DFT results

| compound | case | functional | remark | result |
|---|---|---|---|---|
| CH3-terminated amorphous SiO2 (4.1 Si-CH3 nm⁻²) | C atom (bonded to 3 H and O; C-O 1.42 Å; one of 2 alike) of intact adsorbed Hf(OMe)4, coverage = 0.69/nm2 | PBEsol ΔSCF on r2SCAN+rVV10 geometries | its lab check passed, but had no case like this; one small patch, and a learned potential made the glass | C 1s binding energy (referenced to the vacuum level of the adsorbate-free surface, calibrated to one measured line) 290.62 eV |
| bare Ru(0001) | C atom (in C14H17Ru; bonded to H, 2 C and Ru, and to 2 Ru of the surface) of the adsorbed product of the step Ru(EtCp)2 → C14H17Ru* + H* (Ru(EtCp)2 dissociates at a C-H bond of an ethyl's CH3), coverage 0.99 per nm² | PBEsol ΔSCF on r2SCAN+rVV10 geometries | its lab check passed, but had no case like this; the product may have lower forms | C 1s core-level binding energy relative to E_F (calibrated against one experimental peak) 285.48 eV |
| hydroxylated monoclinic HfO2(-111), with 2.3 terminal OH and 2.3 bridging OH per nm² | C atom (bonded to 2 O, and to O and Hf of the surface) of intact adsorbed CO2, coverage 0.76 per nm² | PBEsol ΔSCF on r2SCAN+rVV10 geometries | its lab check passed, but had no case like this; at best metastable, as a reacted form is lower; less sure, as electrons probably drifted into a level that the hole pulls down | C 1s binding energy (referenced to the vacuum level of the adsorbate-free surface, calibrated to one measured line) 294.56 eV |